Computed values

orthorhombic Al₂PbPtSr [Fmm2, orthorhombic] | rev-vdW-DF2 | V/N: 23.6 Å^3/atom
orthorhombic MgO₂Zn [Pmmn, orthorhombic] | r2SCAN+D3(BJ)-ATM | V/N: 9.4 Å^3/atom
Cu3Au-type InPt₃ | LDA (remark: without LO-TO splitting) | highest phonon wavenumber at q = 0 (without LO–TO splitting): 195 cm^-1
tetragonal CoPtSi₂Sr₂ [P4̄m2, tetragonal] | HSE06 (remark: doubtful: it includes the strain energy of another functional's geometry) | ΔE_f: -0.56 eV/atom